Calculated properties

## amorphous InGaZnO4 of low density (4.75 g/cm³), In atom (bonded to 5 O; 2.80 Å from the defect) at interstitial H (charge -1; as H on metal; nearest metals In at 1.9 Å, In at 2.1 Å, In at 2.8 Å, In at 2.8 Å and Zn at 2.9 Å)
HSE06 on r2SCAN geometries results
remark: such values missed their lab check, which had only other elements; a learned potential made the glass; the structure isn't a minimum in HSE06; usually not the lowest form at this charge; the sign means little, as η is near 1
QCC C_Q for In-115: 301 MHz